Sn$_2$PO$_4$Cl (space group #40) ((001) plane strained biaxially by +1.6%) was studied in PBE, where its hole effective mass (harmonic mean over directions) equals 0.711 m0.

Within LDA+SOC, WSSe (space group P-6m2) (-3% biaxial strain in the (0001) plane, other dimensions held) is found to have a hole effective mass (harmonic mean over directions) of 0.591 m0.

Within PBEsol, B$_2$S$_2$Te (space group #109) (pressure: 1.5 GPa) is found to have a hole effective mass (harmonic mean over directions) of 0.425 m0.

Within PBEsol, BaBeTe2 (space group R-3m) is found to have a hole effective mass (harmonic mean over directions) of 0.178 m0.

GeSn$_2$N$_4$ (space group #122) was studied in PBE (remark: doubtful), where its hole effective mass (harmonic mean over directions) equals 1.609 m0.

Within PBE+U, HgMnTe2 (space group Cm) (remark: doubtful: the gap is so narrow that the bands may be inverted) is found to have a hole effective mass (harmonic mean over directions) of 0.113 m0.

Within PBEsol, ordered K$_{0.5}$Na$_{0.5}$Cl (space group #164) ((0001) plane strained biaxially by +0.75%) is found to have a hole effective mass (harmonic mean over directions) of 1.506 m0.

Within r2SCAN+D3(BJ)-ATM, Al2PAs (space group Pmn21) (remark: doubtful) is found to have a hole effective mass (harmonic mean over directions) of 0.457 m0.